Simulation summary

| Formula | Space group | Case | Method | Remark | Result |
|---|---|---|---|---|---|
| 1T-niobium diselenide | P-3m1, trigonal | - | rVV10 | without LO-TO splitting | highest-frequency Γ mode without LO–TO splitting 289 cm⁻¹ |
| Mg2Ge3O8 | C2/m | - | SevenNet-l3i5 (machine-learned potential) | - | arithmetic mean of the Voigt and Reuss shear moduli 60.10 GPa; Hill Young's modulus E_H 157.4 GPa; Poisson's ratio (Voigt–Reuss–Hill average) 0.310; polycrystalline longitudinal elastic wave velocity v_l 6.821 km/s; S-wave velocity of the polycrystalline material 3.582 km/s; elastic-constant Debye temperature T_D 540.2 K |
| HgPtCl6 | C2/m, monoclinic | -3% strain applied along the [001] axis | MACE-MPA-0+D3(BJ) (machine-learned potential) | - | strain energy 1.880 meV atom⁻¹; longitudinal stress in uniaxial tension (+) or compression (−) -0.823 GPa |
| CaSnWO6 | P312, trigonal | - | MACE-MPA-0 (machine-learned potential) | - | V/N 14 Å³ per atom |